- clean Cu(100), surface Cu atom (bonded to 8 Cu, and to Al of the adsorbate; level with the adsorbate-free surface's top heavy atom; one of 3 alike) beside the adsorbed product of the step AlMe3 → AlMe2* + Me*, at a coverage of 0.99/nm²: PBEsol ΔSCF on r2SCAN+rVV10 geometries (remark: its lab check passed, but had no case like this; the product may have lower forms) Cu 2p3/2 BE (vs. EF, one-point calibration to experiment) 932.76 eV, ΔEB(Cu 2p3/2) relative to the substrate line -0.05 eV
- clean (111)-oriented Cu₂O surface, surface Cu atom (bonded to O, and to Cl of the adsorbate; 0.5 Å below the adsorbate-free surface's top heavy atom) beside reacted AlMe2Cl (split into CH3AlCl (on Cu and O) and CH3O (with O from the slab, with no bond to the surface)), at a coverage of 0.81/nm²: PBEsol ΔSCF on r2SCAN+rVV10 geometries (remark: its lab check passed, but had no case like this; another termination may be more stable; the surface is metastable, as it has a lower form; its calibration, in a metal, may not carry over; other products may be lower; less sure for a transition metal in a compound) Cu 2p3/2 BE (vs. E_vac of the adsorbate-free surface, one-point calibration to experiment) 937.87 eV
- (101) surface of α-cristobalite SiO₂ with a single-silanol density of 4.9 nm⁻², Cu atom (in C5HCuF6O2; bonded to 2 O, and to O of the surface) of the adsorbed product of the step O-H* + Cu(hfac)2 → O-Cu(hfac)* + Hhfac, at a coverage of 0.61/nm²: PBEsol ΔSCF on r2SCAN+rVV10 geometries (remark: its lab check passed, but had no case like this; its calibration, in a metal, may not carry over; the product may have lower forms; less sure, as electrons probably drifted into a level that the hole pulls down; about the mean of a spin-split line; functionals disagree widely; less sure for a transition metal in a compound) Cu 2p3/2 BE (vs. E_vac of the adsorbate-free surface, one-point calibration to experiment) 939.39 eV